Computed values

Within PET-OMat-S (machine-learned potential), TiMo2Si3Ge3 (C2) is found to have a Voigt–Reuss–Hill shear modulus of 115.9 GPa, a polycrystalline Young's modulus (Hill) of 281.9 GPa, a Γ-point frequency of the computational cell's topmost phonon branch of 363.9 cm^-1, a mixing enthalpy with respect to C222 TiMo2Ge6 and C222 TiMo2Si6 of 35.52 meV/atom, a Hill-averaged Poisson ratio of 0.216 and a longitudinal sound velocity v_l (polycrystalline) of 6.840 km s⁻¹.
monoclinic BiAu4Ca2Ba2Sb3 (No. 8) was studied in SevenNet-0 (machine-learned potential), where its Voigt–Reuss–Hill shear modulus equals 11.54 GPa, its polycrystalline Young's modulus (Hill) equals 31.60 GPa, its Γ-point frequency of the computational cell's topmost phonon branch equals 136.9 cm^-1, its mixing enthalpy with respect to P-3m1 BaCaAu2Sb2 and P-3m1 BaCaAu2Bi2 equals -4.184 meV/atom, its Hill-averaged Poisson ratio equals 0.369 and its longitudinal sound velocity v_l (polycrystalline) equals 2.624 km s⁻¹.
trigonal Ga2AlB3N6 (No. 157) was studied in PET-OMat-S (machine-learned potential), where its Voigt–Reuss–Hill shear modulus equals 124.3 GPa, its polycrystalline Young's modulus (Hill) equals 316.4 GPa, its Γ-point frequency of the computational cell's topmost phonon branch equals 1025 cm^-1, its mixing enthalpy with respect to P3m1 AlBN2 and P3m1 GaBN2 equals -0.834 meV/atom, its Hill-averaged Poisson ratio equals 0.273 and its Vickers hardness (empirical model) equals 18.77 GPa.
Within DFT (PBEsol), orthorhombic SrBa2O3 (No. 71) is found to have a Voigt–Reuss–Hill shear modulus of 42.15 GPa, a polycrystalline Young's modulus (Hill) of 107.7 GPa and a Hill-averaged Poisson ratio of 0.278.
Within r2SCAN meta-GGA, Rb2PdBr2ClI (Amm2) is found to have a Voigt–Reuss–Hill shear modulus of 6.69 GPa, a polycrystalline Young's modulus (Hill) of 16.78 GPa, a mixing enthalpy with respect to Amm2 Rb2PdCl3I and Amm2 Rb2PdBr3I of 1.587 meV/atom, a Hill-averaged Poisson ratio of 0.254, a longitudinal sound velocity v_l (polycrystalline) of 2.336 km s⁻¹ and an isotropic aggregate V_S of 1.341 km s⁻¹.
Within DFT (PBEsol), monoclinic SnGe5Se3Te3 (No. 8) is found to have a Voigt–Reuss–Hill shear modulus of 29.91 GPa, a polycrystalline Young's modulus (Hill) of 73.27 GPa and a Hill-averaged Poisson ratio of 0.225.
Within SevenNet-l3i5 (machine-learned potential), MgLaAu2Zn2 (C2/m) is found to have a Voigt–Reuss–Hill shear modulus of 15.19 GPa, a polycrystalline Young's modulus (Hill) of 42.67 GPa, an elastic modulus C11 of 121.1 GPa, an elastic modulus C12 of 88.89 GPa, an elastic modulus C13 of 50.21 GPa and an elastic modulus C33 of 84.65 GPa.
tetragonal In4CuPd (No. 123) was studied in PET-OMat-S (machine-learned potential), where its Voigt–Reuss–Hill shear modulus equals 21.47 GPa, its polycrystalline Young's modulus (Hill) equals 57.78 GPa, its elastic modulus C11 equals 90.07 GPa, its elastic modulus C12 equals 47.05 GPa, its elastic modulus C13 equals 48.90 GPa and its elastic modulus C33 equals 90.74 GPa.
Within MACE-MPA-0 (machine-learned potential), tetragonal ScBa2O4 (No. 139) is found to have a Voigt–Reuss–Hill shear modulus of 38.64 GPa, a polycrystalline Young's modulus (Hill) of 100.6 GPa, an elastic modulus C11 of 161.2 GPa, an elastic modulus C12 of 54.32 GPa, an elastic modulus C13 of 52.04 GPa and an elastic modulus C33 of 127.6 GPa.
rhombohedral Al2CoTi (No. 160) was studied in MACE-MPA-0 (machine-learned potential), where its Voigt–Reuss–Hill shear modulus equals 18.50 GPa, its polycrystalline Young's modulus (Hill) equals 52.56 GPa, its elastic modulus C11 equals 127.6 GPa, its elastic modulus C12 equals 101.2 GPa, its elastic modulus C13 equals 80.87 GPa and its elastic modulus C33 equals 223.5 GPa.
Within MACE-MPA-0 (machine-learned potential), Ba2DySbS6 (Fm-3m) is found to have a Voigt–Reuss–Hill shear modulus of 29.72 GPa, a polycrystalline Young's modulus (Hill) of 77.33 GPa, an elastic modulus C11 of 124.2 GPa, an elastic modulus C12 of 35.13 GPa, an elastic modulus C44 of 22.55 GPa and a Γ-point frequency of the computational cell's topmost phonon branch of 381.8 cm^-1.
Within MACE-MPA-0 (machine-learned potential), TaNb3O8 (Immm) is found to have a Voigt–Reuss–Hill shear modulus of 72.53 GPa, a polycrystalline Young's modulus (Hill) of 197.3 GPa, a Hill-averaged Poisson ratio of 0.360, a longitudinal sound velocity v_l (polycrystalline) of 7.059 km s⁻¹, an isotropic aggregate V_S of 3.297 km s⁻¹ and a θ_D from elastic constants of 480.2 K.
monoclinic SnNb2O6 (No. 12) was studied in SevenNet-l3i5 (machine-learned potential), where its Voigt–Reuss–Hill shear modulus equals 36.50 GPa, its polycrystalline Young's modulus (Hill) equals 96.09 GPa, its Γ-point frequency of the computational cell's topmost phonon branch equals 779.6 cm^-1, its Hill-averaged Poisson ratio equals 0.316, its longitudinal sound velocity v_l (polycrystalline) equals 5.236 km s⁻¹ and its isotropic aggregate V_S equals 2.715 km s⁻¹.
Within SevenNet-0 (machine-learned potential), Ge2TiSiO8 (Pmmm) is found to have a Voigt–Reuss–Hill shear modulus of 124.9 GPa, a polycrystalline Young's modulus (Hill) of 315.2 GPa, a Γ-point frequency of the computational cell's topmost phonon branch of 817.3 cm^-1, a mixing enthalpy with respect to Pmmm GeSiO4 and Pmmm GeTiO4 of 4.456 meV/atom, a Hill-averaged Poisson ratio of 0.262 and a longitudinal sound velocity v_l (polycrystalline) of 8.743 km s⁻¹.
Within PET-MAD-S 1.6 (machine-learned potential), half-Heusler TiRhSb (F-43m) is found to have a Voigt–Reuss–Hill shear modulus of 64.51 GPa, a polycrystalline Young's modulus (Hill) of 168.3 GPa, an elastic modulus C11 of 221.9 GPa, an elastic modulus C12 of 104.0 GPa, an elastic modulus C44 of 68.49 GPa and a Hill-averaged Poisson ratio of 0.304.
trigonal Tl6AsPO8 (No. 143) was studied in MACE-MPA-0 (machine-learned potential), where its Voigt–Reuss–Hill shear modulus equals 5.31 GPa, its polycrystalline Young's modulus (Hill) equals 13.08 GPa, its Γ-point frequency of the computational cell's topmost phonon branch equals 922.2 cm^-1, its mixing enthalpy with respect to P63 Tl3PO4 and P63 Tl3AsO4 equals 0.584 meV/atom, its Hill-averaged Poisson ratio equals 0.231 and its longitudinal sound velocity v_l (polycrystalline) equals 1.533 km s⁻¹.
Cu21Si2Ge (Immm) was studied in PET-MAD-S 1.6 (machine-learned potential), where its Voigt–Reuss–Hill shear modulus equals 54.24 GPa, its polycrystalline Young's modulus (Hill) equals 143.7 GPa, its Γ-point frequency of the computational cell's topmost phonon branch equals 274.6 cm^-1, its mixing enthalpy with respect to Fm-3m Cu7Si and Fm-3m Cu7Ge equals -0.489 meV/atom, its Hill-averaged Poisson ratio equals 0.325 and its longitudinal sound velocity v_l (polycrystalline) equals 4.907 km s⁻¹.
hexagonal GaRuHf (No. 189) was studied in SevenNet-l3i5 (machine-learned potential), where its Voigt–Reuss–Hill shear modulus equals 30.31 GPa, its polycrystalline Young's modulus (Hill) equals 86.19 GPa, its elastic modulus C11 equals 224.9 GPa, its elastic modulus C12 equals 172.8 GPa, its elastic modulus C13 equals 162.8 GPa and its elastic modulus C33 equals 210.6 GPa.
Ca2PdAu (Cmmm) was studied in SevenNet-0 (machine-learned potential), where its Voigt–Reuss–Hill shear modulus equals 18.16 GPa, its polycrystalline Young's modulus (Hill) equals 48.69 GPa, its elastic modulus C11 equals 70.33 GPa, its elastic modulus C12 equals 42.36 GPa, its elastic modulus C13 equals 41.07 GPa and its elastic modulus C33 equals 68.05 GPa.
Within EAM (force field), orthorhombic Ni6Pt2Co3Fe (No. 71) is found to have a Voigt–Reuss–Hill shear modulus of 64.56 GPa, a polycrystalline Young's modulus (Hill) of 174.0 GPa, a Γ-point frequency of the computational cell's topmost phonon branch of 300.7 cm^-1, a mixing enthalpy with respect to Immm FePt5Ni6 and Immm FeCo5Ni6 of -23.96 meV/atom, a Hill-averaged Poisson ratio of 0.347 and a longitudinal sound velocity v_l (polycrystalline) of 4.819 km s⁻¹.
Within DFT (PBEsol), cubic antiperovskite Na3SeH is found to have a Voigt–Reuss–Hill shear modulus of 21.61 GPa, a polycrystalline Young's modulus (Hill) of 51.62 GPa, an elastic modulus C11 of 58.85 GPa, an elastic modulus C12 of 12.78 GPa, an elastic modulus C44 of 20.72 GPa and a Hill-averaged Poisson ratio of 0.194.
Within PET-OMAD-S (machine-learned potential), tetragonal Ru5TaSi4 (No. 123) is found to have a Voigt–Reuss–Hill shear modulus of 87.95 GPa, a polycrystalline Young's modulus (Hill) of 236.0 GPa, an elastic modulus C11 of 407.5 GPa, an elastic modulus C12 of 128.7 GPa, an elastic modulus C13 of 208.3 GPa and an elastic modulus C33 of 325.9 GPa.
Within rigid-ion Morse (force field), Ba4SrCaO6 (C2/m) is found to have a Voigt–Reuss–Hill shear modulus of 34.29 GPa, a polycrystalline Young's modulus (Hill) of 87.45 GPa, a Γ-point frequency of the computational cell's topmost phonon branch of 457.1 cm^-1, a Hill-averaged Poisson ratio of 0.275, a longitudinal sound velocity v_l (polycrystalline) of 4.413 km s⁻¹ and an isotropic aggregate V_S of 2.458 km s⁻¹.
orthorhombic Co2AgCu3Ca4O4S4 (No. 21) was studied in MACE-MPA-0 (machine-learned potential) (remark: doubtful: it relaxed to a cell whose proportions differ from the given one's by over 8%), where its Voigt–Reuss–Hill shear modulus equals 28.36 GPa, its polycrystalline Young's modulus (Hill) equals 76.14 GPa, its Γ-point frequency of the computational cell's topmost phonon branch equals 519.6 cm^-1, its mixing enthalpy with respect to I4/mmm Ca2Cu2CoO2S2 and I4/mmm Ca2Ag2CoO2S2 equals 9.663 meV/atom, its Hill-averaged Poisson ratio equals 0.342 and its longitudinal sound velocity v_l (polycrystalline) equals 4.993 km s⁻¹.